Relaxed structures from a DFT study of B at the coincidence interface of Mo(110) with two sheets of graphene

They can include metastable forms and reference structures, such as a clean host or a free molecule. Learned potentials proposed many of the starting structures, and made any amorphous part.

A periodic cell (C88Mo96), relaxed in r2SCAN+rVV10 with the first 60 atoms held:
184
Lattice="1.8149 10.2666 0 -9.9819 5.1333 0 1.5356 -0.8638 19.158" pbc="T T T"
C -5.473 10.73 13.515
C -4.086 11.024 13.556
C -4.894 8.398 13.664
C -3.52 8.694 13.7
C -5.863 9.403 13.68
C -3.122 10.023 13.72
C -6.438 11.729 13.681
C -6.036 13.057 13.738
C -4.665 13.352 13.743
C -3.699 12.345 13.768
C -5.284 7.086 13.942
C -6.088 4.4 14.004
C 2.191 6.304 14.019
C -2.564 7.698 13.98
C -7.204 9.109 14.049
C -6.99 14.052 14.034
C -4.173 2.376 14.132
C -4.732 4.732 14.127
C -8.411 5.111 14.133
C -7.046 5.419 14.098
C -4.325 6.07 14.054
C -2.96 6.374 14.087
C -6.639 6.76 14.107
C -1.772 10.313 14.091
C 1.794 4.966 14.169
C 1.209 7.289 14.19
C -7.604 7.77 14.231
C -1.184 7.99 14.183
C 1.611 8.627 14.218
C -0.783 9.33 14.216
C 0.599 0.989 14.321
C -1.795 1.696 14.327
C 0.995 2.318 14.279
C -3.769 3.719 14.279
C -2.386 4.034 14.284
C 0.403 4.657 14.289
C -1.989 5.363 14.285
C -0.193 6.996 14.263
C 0.618 9.624 14.3
C -1.373 11.651 14.26
C -0.797 0.695 14.408
C -1.396 3.029 14.396
C 0.005 3.324 14.389
C -0.593 5.658 14.356
Mo -6.158 7.075 16.447
Mo 1.085 1.962 16.542
Mo -7.962 4.524 16.469
Mo -5.227 4.489 16.457
Mo -2.489 4.467 16.54
Mo -3.43 7.044 16.461
Mo 2.043 7.047 16.482
Mo -0.707 7.073 16.534
Mo -7.042 9.609 16.457
Mo -4.327 9.641 16.536
Mo -1.64 9.649 16.503
Mo 1.114 9.608 16.546
Mo -5.235 12.199 16.531
Mo -2.529 12.222 16.48
Mo -1.604 1.899 16.568
Mo 0.206 4.518 16.552
Mo -0.413 2.8 1.749
Mo -9.491 5.368 1.741
Mo -6.78 5.375 1.735
Mo -4.055 5.374 1.749
Mo -7.676 7.933 1.736
Mo -4.963 7.938 1.739
Mo 0.491 7.937 1.744
Mo -8.59 10.504 1.745
Mo -5.871 10.505 1.734
Mo -3.143 10.497 1.745
Mo -6.773 13.069 1.736
Mo -4.049 13.069 1.745
Mo -3.142 2.805 1.762
Mo -1.322 5.366 1.759
Mo -2.226 7.926 1.757
Mo -0.425 10.507 1.756
Mo -1.32 1.526 3.984
Mo -7.678 4.093 3.96
Mo -4.955 4.098 3.968
Mo -2.227 4.09 3.991
Mo 0.488 4.088 3.976
Mo -0.423 6.649 3.991
Mo -8.596 6.659 3.976
Mo -5.859 6.653 3.973
Mo -3.139 6.65 3.979
Mo -6.776 9.222 3.959
Mo -4.042 9.223 3.96
Mo -1.321 9.219 3.978
Mo 1.389 9.225 3.969
Mo -7.688 11.795 3.969
Mo -4.95 11.791 3.958
Mo -2.224 11.797 3.981
Mo -5.865 10.511 6.141
Mo 0.499 0.229 6.201
Mo -3.136 2.825 6.222
Mo -6.777 5.376 6.185
Mo -4.01 5.355 6.232
Mo 1.379 5.377 6.194
Mo -7.698 7.934 6.184
Mo -4.953 7.939 6.157
Mo -2.233 7.938 6.215
Mo 0.486 7.956 6.23
Mo -3.117 10.519 6.181
Mo -0.402 10.508 6.217
Mo -6.772 13.083 6.163
Mo -4.035 13.093 6.176
Mo -0.459 2.82 6.257
Mo -1.332 5.376 6.252
Mo -1.291 1.497 8.309
Mo -4.959 4.072 8.333
Mo -5.88 6.658 8.316
Mo -6.752 9.218 8.307
Mo -4.073 9.27 8.314
Mo -7.66 11.775 8.331
Mo -4.96 11.839 8.299
Mo -7.701 4.119 8.357
Mo 0.531 4.109 8.378
Mo -8.595 6.671 8.404
Mo -3.175 6.669 8.389
Mo -0.444 6.668 8.413
Mo -1.349 9.229 8.395
Mo 1.385 9.188 8.388
Mo -2.205 11.786 8.366
Mo -2.147 4.037 8.991
C -6.533 10.467 10.441
C -5.132 10.761 10.449
C -5.934 8.131 10.469
C -4.54 8.435 10.532
C -6.926 9.13 10.548
C -4.74 12.09 10.531
C -5.735 13.098 10.512
C -7.159 4.166 10.616
C -5.761 4.462 10.618
C -5.355 5.802 10.601
C 1.093 6.025 10.616
C -6.343 6.794 10.584
C -8.312 8.814 10.635
C -4.14 9.756 10.551
C -2.753 10.064 10.567
C -7.515 11.474 10.591
C -3.347 12.396 10.573
C -7.127 12.81 10.608
C -4.783 3.473 10.7
C 0.697 4.678 10.709
C -3.967 6.106 10.694
C -7.734 6.495 10.725
C -3.559 7.425 10.659
C -2.187 7.728 10.726
C -1.779 9.063 10.74
C -2.359 11.406 10.718
C 1.266 2.349 10.837
C -8.143 5.16 10.778
C -1.225 6.716 10.812
C 0.135 7.035 10.78
C -3.41 3.768 10.948
C -0.666 4.372 10.943
C -3.005 5.095 10.925
C -1.632 5.386 10.948
C 0.536 8.368 10.921
C 1.897 8.677 10.895
C -0.429 9.378 10.982
C 0.481 -0.269 11.06
C -2.833 1.424 11.077
C -2.442 2.763 11.13
C -0.08 2.052 11.168
C -1.06 3.054 11.161
C -0.048 10.698 11.218
C -0.48 0.727 11.264
Mo -7.05 5.781 18.644
Mo -4.329 5.792 18.64
Mo -5.224 8.354 18.646
Mo 0.213 0.652 18.712
Mo -6.161 3.22 18.651
Mo -3.445 3.214 18.685
Mo -0.698 3.219 18.725
Mo 2.048 3.228 18.677
Mo -1.609 5.786 18.704
Mo 1.134 5.794 18.679
Mo -2.51 8.34 18.677
Mo 0.206 8.348 18.682
Mo 2.923 8.358 18.679
Mo -6.141 10.933 18.653
Mo -3.435 10.906 18.665
Mo -0.721 10.908 18.69

A periodic cell (BC88Mo95), relaxed in r2SCAN+rVV10 with the first 60 atoms held:
184
Lattice="1.8149 10.2666 0 -9.9819 5.1333 0 1.5356 -0.8638 19.158" pbc="T T T"
C -5.473 10.73 13.515
C -4.086 11.024 13.556
C -4.894 8.398 13.664
C -3.52 8.694 13.7
C -5.863 9.403 13.68
C -3.122 10.023 13.72
C -6.438 11.729 13.681
C -6.036 13.057 13.738
C -4.665 13.352 13.743
C -3.699 12.345 13.768
C -5.284 7.086 13.942
C -6.088 4.4 14.004
C 2.191 6.304 14.019
C -2.564 7.698 13.98
C -7.204 9.109 14.049
C -6.99 14.052 14.034
C -4.173 2.376 14.132
C -4.732 4.732 14.127
C -8.411 5.111 14.133
C -7.046 5.419 14.098
C -4.325 6.07 14.054
C -2.96 6.374 14.087
C -6.639 6.76 14.107
C -1.772 10.313 14.091
C 1.794 4.966 14.169
C 1.209 7.289 14.19
C -7.604 7.77 14.231
C -1.184 7.99 14.183
C 1.611 8.627 14.218
C -0.783 9.33 14.216
C 0.599 0.989 14.321
C -1.795 1.696 14.327
C 0.995 2.318 14.279
C -3.769 3.719 14.279
C -2.386 4.034 14.284
C 0.403 4.657 14.289
C -1.989 5.363 14.285
C -0.193 6.996 14.263
C 0.618 9.624 14.3
C -1.373 11.651 14.26
C -0.797 0.695 14.408
C -1.396 3.029 14.396
C 0.005 3.324 14.389
C -0.593 5.658 14.356
Mo -6.158 7.075 16.447
Mo 1.085 1.962 16.542
Mo -7.962 4.524 16.469
Mo -5.227 4.489 16.457
Mo -2.489 4.467 16.54
Mo -3.43 7.044 16.461
Mo 2.043 7.047 16.482
Mo -0.707 7.073 16.534
Mo -7.042 9.609 16.457
Mo -4.327 9.641 16.536
Mo -1.64 9.649 16.503
Mo 1.114 9.608 16.546
Mo -5.235 12.199 16.531
Mo -2.529 12.222 16.48
Mo -1.604 1.899 16.568
Mo 0.206 4.518 16.552
Mo -0.41 2.796 1.742
Mo -9.487 5.364 1.738
Mo -6.774 5.37 1.735
Mo -4.053 5.37 1.746
Mo -7.671 7.929 1.73
Mo -4.96 7.935 1.738
Mo 0.492 7.936 1.743
Mo -8.584 10.501 1.741
Mo -5.867 10.501 1.734
Mo -3.142 10.494 1.743
Mo -6.77 13.066 1.736
Mo -4.051 13.067 1.743
Mo -3.144 2.802 1.756
Mo -1.321 5.368 1.752
Mo -2.227 7.925 1.753
Mo -0.423 10.502 1.751
Mo -1.324 1.514 3.968
Mo -7.678 4.087 3.961
Mo -4.952 4.094 3.971
Mo -2.225 4.087 3.971
Mo 0.496 4.088 3.958
Mo -5.853 6.649 3.975
Mo -3.135 6.648 3.976
Mo -8.585 6.651 3.966
Mo -0.416 6.653 3.982
Mo -6.771 9.218 3.957
Mo -4.036 9.221 3.962
Mo -1.319 9.215 3.979
Mo 1.393 9.22 3.969
Mo -7.686 11.791 3.966
Mo -4.946 11.788 3.96
Mo -2.226 11.793 3.973
Mo -5.863 10.506 6.142
Mo 0.494 0.218 6.21
Mo -3.128 2.824 6.211
Mo -0.411 2.789 6.173
Mo -6.774 5.373 6.187
Mo -4.018 5.359 6.238
Mo -1.337 5.362 6.222
Mo 1.377 5.361 6.19
Mo -7.684 7.926 6.186
Mo -4.948 7.932 6.156
Mo -2.223 7.934 6.221
Mo 0.493 7.949 6.229
Mo -3.108 10.513 6.181
Mo -0.396 10.52 6.217
Mo -6.772 13.077 6.165
Mo -4.032 13.095 6.181
B -1.801 3.807 7.852
Mo -1.327 1.604 8.308
Mo -7.676 4.111 8.335
Mo -5.863 6.641 8.334
Mo -6.754 9.189 8.301
Mo -4.056 9.262 8.297
Mo -7.665 11.758 8.324
Mo -4.951 11.819 8.296
Mo -4.956 4.087 8.367
Mo 0.444 4.099 8.363
Mo -0.44 6.644 8.406
Mo -8.621 6.686 8.381
Mo -3.125 6.723 8.415
Mo -1.31 9.233 8.406
Mo 1.365 9.173 8.397
Mo -2.237 11.784 8.365
C -6.526 10.323 10.447
C -5.121 10.617 10.416
C -5.927 7.988 10.464
C -4.529 8.284 10.519
C -6.925 8.991 10.54
C -4.129 9.611 10.539
C -4.722 11.95 10.522
C -5.72 12.953 10.482
C -7.136 4.023 10.595
C -5.333 5.651 10.638
C 1.088 5.881 10.606
C -6.326 6.65 10.581
C -8.317 8.677 10.632
C -2.743 9.93 10.564
C -7.513 11.33 10.573
C -3.328 12.258 10.626
C -7.117 12.661 10.571
C -5.732 4.314 10.652
C 0.681 4.539 10.745
C -8.125 5.016 10.737
C -7.723 6.354 10.701
C 0.128 6.894 10.746
C -3.555 7.272 10.695
C -2.187 7.579 10.707
C -1.776 8.922 10.707
C -2.341 11.27 10.74
C 1.274 2.207 10.829
C -4.745 3.328 10.79
C -3.947 5.943 10.79
C -1.232 6.558 10.834
C 0.537 8.229 10.842
C 1.9 8.535 10.818
C -0.423 9.247 10.911
C 2.301 9.856 10.968
C -3.396 3.625 11.119
C -0.659 4.245 11.108
C -2.995 4.949 11.088
C -1.628 5.247 11.104
C -1.002 11.565 11.119
C -0.472 0.584 11.226
C -0.077 1.916 11.173
C -0.035 10.559 11.192
C -2.43 2.626 11.277
C -1.047 2.923 11.289
Mo -6.16 3.218 18.65
Mo -7.047 5.779 18.644
Mo -4.328 5.791 18.639
Mo -5.223 8.353 18.644
Mo 0.215 0.65 18.71
Mo -3.445 3.213 18.684
Mo -0.698 3.219 18.722
Mo 2.05 3.226 18.675
Mo -1.608 5.786 18.703
Mo 1.135 5.792 18.678
Mo -2.511 8.339 18.676
Mo 0.207 8.347 18.682
Mo 2.924 8.356 18.676
Mo -6.14 10.932 18.653
Mo -3.434 10.905 18.665
Mo -0.721 10.905 18.69
